Computed values

Rh3Cu7 (C2/m), (110) surface, 7.0 Å film by BEEF-vdW => workfunction 4.91 eV